When Mo at the coincidence boundary between W (001) and TiN (001) (preferred site, area per solute 0.80 nm², surface cell ratio 8:9, relative rotation 45°, residual TiN strain -0.2% / -0.2%) is calculated with r²SCAN (remark: an idealized interface, with no sites tried inside the TiN), the distance from the Mo solute to the nearest N atom is 2.20 Å, the distance from the Mo solute to the nearest W atom is 2.53 Å, the distance from the Mo solute to the nearest Ti atom is 2.55 Å, the Bader charge on the Mo solute atom is 0.13 e, the on-site moment of the Mo solute by Hirshfeld population analysis is 0.00 μB and the Voronoi atomic volume of segregated Mo is 16.3 Å³.